{"compound": "rhodium aluminide", "space_group": "Pm-3m, cubic", "system": "vacancy-mediated Cd diffusion, substituting for Rh, as a complex with a vacant Rh site", "method": "r2SCAN", "QTAIM (Bader) net atomic charge of Cd at the saddle point [e]": -0.61, "magnetic moment of Cd at the transition state [μ_B]": 0, "relaxation volume at the saddle point [Å³]": 10.9, "shortest Cd-Al interatomic distance at the saddle point [Å]": 2.67, "shortest Cd-Rh interatomic distance at the saddle point [Å]": 2.90}
{"compound": "Ni2Si", "space_group": "Pnma", "system": "Cd on Si's site", "method": "r2SCAN", "net Bader charge of cadmium [e]": 0.23, "atomic magnetic moment of cadmium [μ_B]": 0, "defect relaxation volume [Å³]": 8.5, "shortest Cd-Ni interatomic distance [Å]": 2.46, "shortest Cd-Si interatomic distance [Å]": 3.06}